1. WSe<sub>2</sub> grown in a hydrogen ambient (10^−3.5 bar, 1100 °C, anion share 0.3) with As at a doping level of 10^17.1 cm⁻³ and given a post-growth anneal at 425 °C: VASP (PBEsol with hybrid band edges) (remark: in holes, at the solubility limit) log10 of the doping limit per cm³ 18.44
2. Si, doped with 10^20.5 cm⁻³ Ga, grown at 1200 °C: VASP (PBEsol) (remark: in holes, at the solubility limit) log10 of the doping limit per cm³ 20.35